{"formula": "cubic BaNiSb", "sg": "P2_13", "case": "(110) surface, 9.7 Å film", "xc": "HSE", "density of states within about 0.2 eV of the Fermi level [states/eV per atom]": 0.365}
{"formula": "monoclinic FrAgF5", "sg": "C2/m", "case": "(100) surface, 8.9 Å film", "xc": "HISS", "density of states within about 0.2 eV of the Fermi level [states/eV per atom]": 0.059}